Simulation summary

Crystal  Symmetry  System  Functional  Average volume per atom [Å^3/atom]
Ag2S2Sr  I4_1/amd  -  DFT-r2SCAN  23.9
MnFe2PtNi2  P4mm  -1% biaxial strain in the (001) plane  MACE-MPA-0 (machine-learned potential)  12.6